Computed values

formula & symmetry & system & functional & remark & result \\
\hline
Si & - & interstitial N atom complexed with an interstitial O atom (N_i–O_i), N↑ − N↓ equivalent to 0 μB at q = +1 and 1 μB at q = 0 & DFT-r2SCAN & one charge is never the lowest (negative U); one vibration describes it poorly; such barriers missed their lab check, and real ones can be far lower & classical capture barrier from the configuration-coordinate curves (hole capture at charge 0) 0.01 eV \\
ZnO & - & Ga on the Zn site complexed with a Zn vacancy (GaZn–VZn), N↑ − N↓ equivalent to 1 μB at q = 0 and 0 μB at q = -1 & DFT-r2SCAN & such barriers missed their lab check, and real ones can be far lower & classical capture barrier from the configuration-coordinate curves (electron capture at charge 0) 0.36 eV; Marcus capture barrier (electron capture at charge 0) 0.46 eV; Marcus capture barrier (hole capture at charge -1) 0.00 eV \\
GaN & - & interstitial Fe atom (Fe_i), N↑ − N↓ equivalent to 4 μB at q = +2 and 3 μB at q = +1 & HISS & such barriers missed their lab check, and real ones can be far lower & classical capture barrier from the configuration-coordinate curves (electron capture at charge +2) 0.52 eV; Marcus capture barrier (electron capture at charge +2) 0.50 eV; Marcus capture barrier (hole capture at charge +1) 0.71 eV \\
anatase TiO2 & - & Al on the Ti site (AlTi), N↑ − N↓ equivalent to 1 μB at q = 0 and 0 μB at q = -1 & HISS & the same atoms are lower as another defect; the carrier changes its orbital on the way; such barriers missed their lab check, and real ones can be far lower & classical capture barrier from the configuration-coordinate curves (electron capture at charge 0) 0.29 eV; Marcus capture barrier (electron capture at charge 0) 0.32 eV \\
cubic diamond (C) & - & substitutional Cl (ClC), N↑ − N↓ equivalent to 3 μB at q = 0 and 2 μB at q = -1 & HISS & the spin is unsure; from an extrapolated curve; such barriers missed their lab check, and real ones can be far lower & classical capture barrier from the configuration-coordinate curves (electron capture at charge 0) 0.58 eV \\
AlN & - & N interstitial (N_i), N↑ − N↓ equivalent to 1 μB at q = +2 and 2 μB at q = +1 & DD-r²SCAN & such barriers missed their lab check, and real ones can be far lower & classical capture barrier from the configuration-coordinate curves (hole capture at charge +1) 0.02 eV; Marcus capture barrier (hole capture at charge +1) 0.06 eV \\
α-quartz SiO2 & - & C on the Si site complexed with Ge on the Si site (CSi–GeSi), N↑ − N↓ equivalent to 1 μB at q = -1 and 0 μB at q = -2 & HISS & one charge is never the lowest (negative U); the same atoms are lower as another defect; such barriers missed their lab check, and real ones can be far lower & classical capture barrier from the configuration-coordinate curves (electron capture at charge -1) 0.01 eV; Marcus capture barrier (electron capture at charge -1) 0.01 eV \\
zinc blende SiGe & F-43m, cubic & P on the Si site complexed with a Si vacancy (PSi–VSi), ordered alloy, total magnetic moment 2 μB for q = -1 and 1 μB for q = -2 & HISS & the same atoms are lower as another defect; the spin is unsure; from an extrapolated curve; such barriers missed their lab check, and real ones can be far lower & classical capture barrier from the configuration-coordinate curves (electron capture at charge -1) 0.00 eV; classical capture barrier from the configuration-coordinate curves (hole capture at charge -2) 1.36 eV \\
bixbyite In2O3 & Ia-3 & Ir on In's site, on the In site with 6 O neighbours at a mean 2.18 Å, net spin 1 μB at charge +1 and 0 μB at charge 0 & DFT-r2SCAN & the carrier changes its orbital on the way; the host also self-traps holes; from an extrapolated curve; such barriers missed their lab check, and real ones can be far lower & classical capture barrier from the configuration-coordinate curves (hole capture at charge 0) 0.36 eV \\
sapphire (Al2O3) & - & W on the Al site (WAl), N↑ − N↓ equivalent to 0 μB at q = -3 and 1 μB at q = -4 & DFT-r2SCAN & one charge is never the lowest (negative U); a lower electronic state was found; an unsure charge correction; one vibration describes it poorly; a lower state was found; such barriers missed their lab check, and real ones can be far lower & classical capture barrier from the configuration-coordinate curves (electron capture at charge -3) 1.50 eV \\
4H-SiC & P63mc & vacancy of C next to interstitial H, on the hexagonal site of C, net spin 1 μB at charge +2 and 0 μB at charge +1, in a metastable form at charge +1 & HISS & one charge is never the lowest (negative U); such barriers missed their lab check, and real ones can be far lower & classical capture barrier from the configuration-coordinate curves (hole capture at charge +1) 0.04 eV; Marcus capture barrier (hole capture at charge +1) 0.06 eV \\
monoclinic ZrO2 & P21/c, monoclinic & C on the O site (CO), O sublattice position coordinated by 3 Zr atoms, mean separation 2.09 Å, total spin magnetization 2 μB (charge state +2), 1 μB (charge state +1), metastable state of the +2 defect & HISS & one charge is never the lowest (negative U); such barriers missed their lab check, and real ones can be far lower & classical capture barrier from the configuration-coordinate curves (electron capture at charge +2) 0.82 eV; Marcus capture barrier (electron capture at charge +2) 0.66 eV \\